DFT results

r2SCAN+rVV10 run on Ag6ThBr12 [R-3] finished: Fermi-level DOS projected onto Ag 4d orbitals (per eV per Ag atom) = 0.31, Fermi-level DOS projected onto Th 6d orbitals (per eV per Th atom) = 0.031, Fermi-level DOS projected onto Th 5f orbitals (per eV per Th atom) = 0.025, Fermi-level DOS projected onto Br 4p orbitals (per eV per Br atom) = 0.28
r2SCAN+U shifted to the HSE06 gap run on V2SbO6 [P4_2nm] finished: zero-frequency electronic refractive index = 2.40, electronic part of the relative permittivity (εel) = 5.77, refractive index n (λ = 589 nm) = 2.39, birefringence Δn at long wavelengths = 0.032, birefringence (λ = 589 nm) = 0.402, direct optical absorption onset E_onset at 1 μm⁻¹ = 1.82 eV
r2SCAN+rVV10 shifted to the HSE06 gap run on C13H11ClF2N2O3 [P-1] finished: n at 589 nm along the indicatrix axis 40° from the crystallographic c axis = 1.52, index of refraction at 32° to the a-axis for a wavelength of 589 nm = 1.79, n at 589 nm along the indicatrix axis 55° from the crystallographic c axis = 2.09
r2SCAN run on LaAu8Bi3 [R3m] finished: formation energy = -0.24 eV atom⁻¹
HSE06 run on LiBaTiF6 [C2/c] finished: calculated min. direct gap = 3.36 eV
r2SCAN run on BaCaAu2 [P4/mmm] finished: formation energy = -0.78 eV atom⁻¹
r2SCAN run on Na4ThW4O16 [I4_1/a] finished: mean net atomic charge of Na from Bader analysis = 0.90 e, mean net atomic charge of Th from Bader analysis = 2.91 e, mean net atomic charge of W from Bader analysis = 2.96 e, mean net atomic charge of O from Bader analysis = -1.15 e
r2SCAN+rVV10 run on GdFe(CN)6·4H2O [Cmcm] finished: second-order elastic constant C11 = 61.0 GPa, second-order elastic constant C12 = 24.4 GPa, second-order elastic constant C13 = 34.7 GPa, second-order elastic constant C22 = 47.0 GPa, second-order elastic constant C23 = 30.5 GPa, second-order elastic constant C33 = 56.7 GPa